formula  system  method  remark  forward-switching intrinsic E$_c$, from the steepest gradient of the energy–polarization path [MV/cm]  E$_c$,int from the path's maximum slope, backward direction [MV/cm]
w-AlN with 16.7% B on the cation sublattice, ordered as complete columns parallel to c  no applied stress, Al$_{40}$B$_8$N$_{48}$ supercell, polarization reversed uniformly by way of the layered hexagonal phase  DFT-PBEsol  the same calculation in r2SCAN+rVV10 missed its lab check; real films switch at far lower fields  35.6  35.6
polar orthorhombic (Pca21) HfO2 with Al on 6.25% of the cation sites and compensating vacancies on 1.56% of the O sites  (111) film at -1% biaxial strain, one quasi-random Hf30Al2O63 cell, uniform polarization reversal with oxygen crossing the cation planes, through Pbcm  DFT-PBEsol  the same calculation in r2SCAN+rVV10 missed its lab check; real films switch at far lower fields  19.1  16.4
12.5% Ce-substituted polar orthorhombic HfO$_2$ (Pca21) with layer-by-layer dopant filling of adjacent cation planes normal to b  no applied stress, Hf$_{28}$Ce$_4$O$_{64}$ supercell, polarization reversed uniformly by way of the tetragonal phase  r2SCAN+rVV10  this method missed its lab check; real films switch at far lower fields  14.3  14.3
polar orthorhombic HfO$_2$ (Pca2₁) with N on 3.12% of anion sites, charge-compensated by vacancies on 1.56% of O sites  mechanically free Hf$_{32}$O$_{61}$N$_2$ cell, single-domain switching, spacer layers turning polar and polar layers nonpolar  r2SCAN+rVV10  this method missed its lab check; another path to the same state is lower; real films switch at far lower fields  18.7  14.5
polar orthorhombic ZrO$_2$ with Ti substituting for 6.25% of the cations  (001)-oriented film at +2% epitaxial strain, biaxial, one Zr$_{30}$Ti$_2$O$_{64}$ special quasirandom structure, uniform switching in which polar layers become spacers and vice versa  DFT-r2SCAN  the same calculation in r2SCAN+rVV10 missed its lab check; probably an upper bound; real films switch at far lower fields  30.7  23.4
wurtzite Al0.75Sc0.25N with Y on 2.08% of the cation sites  stress-free, one quasi-random Al35Sc12YN48 cell, uniform polarization reversal through the layered hexagonal structure  DFT-PBEsol  the same calculation in r2SCAN+rVV10 missed its lab check; real films switch at far lower fields  13.6  12.9
Pca2₁ ZrO$_2$ with 6.25% Y on cation sites, compensated by vacancies on 1.56% of O sites  (001) film, +3% biaxial strain, Zr$_{30}$Y$_2$O$_{63}$ SQS cell, homogeneous polarization switching via Pbcm with O crossing the cation planes  r2SCAN+rVV10  this method missed its lab check; real films switch at far lower fields  14.6  13.8
Pca2₁ HfO$_2$ with 3.12% Ca on cation sites, compensated by vacancies on 1.56% of O sites  (111)-oriented film at -3% epitaxial strain, biaxial, one Hf$_{31}$CaO$_{63}$ special quasirandom structure, uniform switching in which polar layers become spacers and vice versa  r2SCAN+rVV10  this method missed its lab check; real films switch at far lower fields  11.7  6.0
ZrO$_2$ in the polar orthorhombic Pca2_1 structure with Y replacing 6.25% and Ti replacing 3.12% of the cations, charge-balanced by vacancies on 1.56% of the O sites  zero stress, single Zr$_{29}$Y$_2$TiO$_{63}$ SQS, homogeneous polarization switching via the tetragonal phase  r2SCAN+rVV10  this method missed its lab check; real films switch at far lower fields  6.8  6.6
polar orthorhombic (Pca21) ZrO$_2$ with Lu on 6.25% of the cation sites and Ta on 6.25% of the cation sites  zero stress, single Zr$_{28}$Lu$_2$Ta$_2$O$_{64}$ SQS, homogeneous polarization switching via the tetragonal phase  DFT (LDA)  the same calculation in r2SCAN+rVV10 missed its lab check; probably an upper bound; real films switch at far lower fields  10.9  10.9
polar orthorhombic HfO$_2$ with Ti substituting for 18.8% of the cations  no applied stress, Hf$_{26}$Ti$_6$O$_{64}$ quasirandom supercell (one configuration), homogeneous reversal via polar-spacer layer interchange  DFT-PBEsol  the same calculation in r2SCAN+rVV10 missed its lab check; real films switch at far lower fields  9.3  12.7
polar orthorhombic Hf$_{0.5}$Zr$_{0.5}$O$_2$ with Ce substituting for 6.25% of the cations  (111) film, -1% biaxial strain, Hf$_{15}$Zr$_{15}$Ce$_2$O$_{64}$ SQS cell, homogeneous polarization switching via Pbcm with O crossing the cation planes  r2SCAN+rVV10  this method missed its lab check; real films switch at far lower fields  15.2  15.1